Calculated properties

[DFT (r2SCAN)] ordered MgSe0.5S0.5 (P-4m2, #115): volume = 24 Å³/atom
[DFT (r2SCAN)] Th2MoTc2CoSi4 (Ibam, #72): volume = 17 Å³/atom
[r²SCAN+rVV10] ordered TaPtIn0.75Ga0.25 (P-43m, #215): shear modulus = 76 GPa, Young's modulus = 201 GPa
[HSE06, as a correction to r²SCAN] Cs2Mg3O4 (Ibam, #72), (001) face: ionisation energy by HSE06 at the most stable face = 2.79 eV, electron affinity by HSE06 = -2.01 eV
[DFT (r2SCAN)] Ba8Sr7Ca8EuMo8O48 (P1, #1) (remark: the magnetic order is undecided): largest atomic moment = 6.57 μB, magnetisation = 0.07 T, lead of parallel spins over the best other order = 0.0 meV per magnetic atom
[DFT (r2SCAN)] CuTe (cupric telluride) (R-3m, #166): density = 6.63 g/cm³, energy above competing phases = 77 meV/atom, cohesive energy = 3.10 eV/atom, states at Fermi level = 0.63 per eV per atom; vs measured: CuTe (Pmmn): cohesive energy 578 kJ/mol (heats of formation); CuTe (vulcanite, Pmmn): density 7.1 g/cm³ (calculated from X-ray cell)
[DFT (r2SCAN)] GdAcUO6 (P21/m, #11): density = 9.21 g/cm³, energy above competing phases = 17 meV/atom, cohesive energy = 6.97 eV/atom
[DFT (r2SCAN)] KCuHfS3 (Cmcm, #63): net moment = 0.0 μB/atom